First-principles data

| formula | space group | system | theory | remark | substitution energy [eV] |
|---|---|---|---|---|---|
| tetragonal HfZrN₂ | P4/mmm, no. 123 | Se_N (next to 4 Hf and 2 Zr), substituted fraction x = 1/16 | SevenNet-l3i5 (machine-learned potential) | - | 3.77 |
| LiAlO2 | P41212 | Zn substituting for Li, 1 in 8 | rVV10 | - | 4.07 |
| WMoS4 | Pmma | Re substituting for Mo, 1 in 4 | PET-OMat-S+D3(BJ) (machine-learned potential) | - | 1.26 |
| trigonal MgZnO₂ | P3m1, no. 156 | Fe_Zn (site 1 of 2), substituted fraction x = 1/8 | PBE | doubtful: it includes the strain energy of another functional's geometry | 1.39 |
| AlB2-type TaB₂ | P6/mmm, no. 191 | W_Ta, substituted fraction x = 1/8 | LAK | doubtful: it includes the strain energy of another functional's geometry | 1.94 |
| BSb | F-43m | Si substituting for B, 1 in 16 | PBE | - | 1.20 |
| GaAlAs2 | P1 | Hg substituting for Ga (site 1 of 3), 1 in 6 | r2SCAN+D3(BJ) | doubtful: it includes the strain energy of another functional's geometry | 1.87 |
| rhombohedral InAlO₃ | R3c, no. 161 | Ge_Al, substituted fraction x = 1/8 | LDA | doubtful: it includes the strain energy of another functional's geometry | 5.19 |
| cubic Ge | Ia3̄, no. 206 | As_Ge, substituted fraction x = 1/32 | LAK | doubtful: it includes the strain energy of another functional's geometry | 0.33 |
| trigonal SrZn₂P₂ | P3̄m1, no. 164 | Si_P, substituted fraction x = 1/12 | PET-OMat-S (machine-learned potential) | - | 1.84 |
| hexagonal KMo₃Se₃ | P6₃/m, no. 176 | S_Se, substituted fraction x = 1/12 | optB88-vdW | doubtful: it includes the strain energy of another functional's geometry | -0.51 |
| monoclinic KLiNb₂O₆ | C2, no. 5 | Zr_Nb (site 1 of 2), substituted fraction x = 1/6 | r²SCAN | - | 0.75 |
| tetragonal Cd₂SSe | P4̄m2, no. 115 | P_S, +3% (001) epitaxial strain, dopant fraction 1/8 | MACE-MPA-0 (machine-learned potential) | - | 1.38 |
| cubic CoSbS | P2₁3, no. 198 | Cl_S, substituted fraction x = 1/8 | PBE | doubtful: it includes the strain energy of another functional's geometry | 0.98 |
| rhombohedral Mg₄GaBi | R3̄m, no. 166 | Zn_Mg (10-fold site), substituted fraction x = 1/16 | PET-OMat-S (machine-learned potential) | - | 0.23 |
| D019 WCo₃ | - | Zr_W, substituted fraction x = 1/6 | MACE-MPA-0 (machine-learned potential) | - | -0.10 |